Simulation summary

Re3S4Cl [P-1, No. 2] (+3% biaxial strain in the (001) plane) was studied in LDA, where its average electron effective mass equals 1.17 m_0.